First-principles data

compound & space group & case & theory & result \\
\hline
cubic Ir$_{7}$Cu & Fm$\bar{3}$m & $\mathrm{Li_{Cu}}$ defect, sublattice concentration 1/4 & r2SCAN & lattice parameter a 7.642 Å; mean dopant–neighbour distance over the 12 closest atoms 2.691 Å; atomic volume change ΔΩ/Ω$_{0}$ -0.246 % \\
trigonal ZnS (zinc sulphide) & P3m1 & $\mathrm{Ge_{Zn}}$ defect (site 1 of 8), sublattice concentration 1/24 & r2SCAN & lattice parameter a 3.820 Å; lattice parameter c 25.17 Å; mean dopant–neighbour distance over the 4 closest atoms 2.571 Å; atomic volume change ΔΩ/Ω$_{0}$ 1.524 % \\
CuAl5 & P4/mmm & - & r2SCAN & lattice parameter a 2.820 Å; lattice parameter c 11.33 Å; ρ$_{calc}$ 3.655 g cm⁻³; average nearest-neighbor distance 2.701 Å; smallest interatomic separation 2.589 Å \\
hexagonal ScGaAl & P$\bar{6}$m2 & - & r2SCAN & lattice parameter a 4.353 Å; lattice parameter c 3.239 Å \\
Gd2Pd2In & P4/mbm & - & PBEsol & lattice parameter a 7.642 Å; lattice parameter c 3.718 Å; ρ$_{calc}$ 9.820 g cm⁻³; average nearest-neighbor distance 2.843 Å; smallest interatomic separation 2.770 Å \\
BaLaTe2 & R-3m & - & r2SCAN & lattice parameter a 4.726 Å; lattice parameter c 23.79 Å \\
Sc6Zn5Si & Cmmm & - & r2SCAN & lattice parameter a 4.694 Å; cell length b 14.14 Å; lattice parameter c 6.627 Å; ρ$_{calc}$ 4.718 g cm⁻³; average nearest-neighbor distance 2.827 Å; average distance from Sc to its 8 nearest neighbors 2.878 Å \\
orthorhombic CaPtGe & Imm2 & $\mathrm{Al_{Pt}}$ defect, sublattice concentration 1/8 & r2SCAN & lattice parameter a 4.381 Å; cell length b 7.233 Å; lattice parameter c 7.556 Å; mean dopant–neighbour distance over the 3 closest atoms 2.585 Å; atomic volume change ΔΩ/Ω$_{0}$ 0.910 % \\